| compound | symmetry | case | theory | remark | result |
|---|---|---|---|---|---|
| SnGe9 | I-4m2 | neutral Ge vacancy (site 5 of 5), 30-atom cell | r2SCAN-L | - | DOS near E$_{F}$ (about ±0.4 eV) 0.198 states/eV per atom |
| ZnNa$_{2}$SiSe$_{4}$ | Fmm2 | - | PBEsol | - | average volume per atom 25.9 A^3/atom |
| ScCo$_{2}$ZnGe$_{2}$ | P$\bar{3}$m1 | gallium replacing zinc, substitution level 1/6 | MACE-MPA-0 (machine-learned potential) | - | energy of substitution -0.16 eV |
| Ti$_{2}$W$_{2}$Ru$_{6}$CoNi$_{5}$ | I$\bar{4}$2m | - | PET-OMat-S (machine-learned potential) | - | bulk modulus B$_{0}$ 236 GPa |
| Cs$_{4}$ZnAs$_{2}$ | R$\bar{3}$m | - | r2SCAN+SOC | - | conduction-band effective mass 0.29 m_0 |
| Ti2GaC MAX phase | P63/mmc | Sb substituting for Ga, 1 in 8 | PBEsol | - | energy of substitution -0.51 eV |
| Ru$_{5}$CoAl$_{6}$ | P4/mmm | neutral nitrogen in an interstitial position, relative to the pure elements, supercell of 24 atoms | TM | doubtful: it includes the strain energy of another functional's geometry | formation energy E$_{f}$ 0.51 eV |
| rubidium hydrosulfide(100) surface | Cmcm | d$_{slab}$ = 9.8 Å | HSE06 | - | EA 1.12 eV |
| ScAgSn$_{2}$Se$_{4}$ | P2/m | - | HSE06 | - | calculated largest eigenvalue gap in the neighborhood of the Fermi level 0.688 eV; calculated HOMO-LUMO gap 0.688 eV |
| MnNi$_{2}$Ga$_{3}$(110) surface | P4/mmm | d$_{slab}$ = 5.8 Å | PBEsol | doubtful | spin polarization P close to the Fermi level -17.01 % |
| uranium nitride chloride | P4/nmm | - | PBEsol+SOC | doubtful | DOS near E$_{F}$ (about ±0.4 eV) 1.516 states/eV per atom |
| SrY$_{2}$Te$_{4}$ | Cmcm | - | HSE06 | - | calculated lowest direct band-gap energy E$_{dir}$ 1.614 eV |
| BaCa2Mg | P4/mmm | - | r2SCAN | - | length of lattice vector a 4.013 Å; lattice parameter c 10.56 Å; ρ 2.361 g/cm3; average nearest-neighbor distance 3.601 Å; shortest interatomic distance 3.464 Å |
| Ni$_{5}$GaSe$_{2}$ | I4/mmm | two-dimensional crystal, 1L nanosheet | rVV10 | - | formation energy per atom -0.24 eV per atom |
| Ag$_{2}$ZnSiO$_{4}$ | Pc | - | HSE06 | - | avg. distance from Si to its 4 NNs 1.638 Å |
| silver cobalt iridium telluride Ag2CoIrTe4 | P2/m | - | LDA | - | calculated band gap E$_{g}$ 0.00 eV |
| Ca$_{2}$Cu$_{3}$O$_{5}$ | Cmmm | barium replacing calcium, substitution level 1/8 | PBEsol | - | energy of substitution 0.97 eV |
| Ti3Se | I-4 | - | BEEF-vdW | - | DOS near E$_{F}$ (about ±0.4 eV) 0.899 states/eV per atom |
| zinc cyanamide(10$\bar{1}$0) surface | R$\bar{3}$m | d$_{slab}$ = 9.3 Å | PBEsol | - | surface energy σ 0.85 J/m² |
| Sr2Al3Sn | R-3m | Ca substituting for Sr, 1 in 8 | PBEsol | - | energy of substitution -0.02 eV |
| Mn$_{2}$Ga$_{5}$ | - | slab model of the (100) surface, ~9 Å thick | HSE06 | doubtful | work function Φ 4.06 eV |
| AlSnS$_{2}$(11$\bar{2}$0) surface | R$\bar{3}$m | d$_{slab}$ = 5.2 Å | r2SCAN | - | work function Φ 5.21 eV |
| MgTi | P4/nmm | - | PBEsol | - | DOS near E$_{F}$ (about ±0.2 eV) 0.587 states/eV per atom; mean carrier speed at the Fermi energy 2.918 10⁵ m/s |
| tin arsenide | - | slab model of the (110) surface, ~12 Å thick | WC | - | DOS near E$_{F}$ (about ±0.2 eV) 0.439 states/eV per atom |